Calculated properties

a collision-limit estimate on ωB97M(2)//PBE0-D3(BJ) gives the gas-phase reaction [CuBr]2 → 2 CuBr (remark: not checked against measurements) a log10 of the upper limit to the high-pressure-limit rate constant (s⁻¹) at 200 °C of -9.0, a log10 of the upper limit to the high-pressure-limit rate constant (s⁻¹) at 300 °C of -4.5 and a log10 of the upper limit to the high-pressure-limit rate constant (s⁻¹) at 400 °C of -1.4.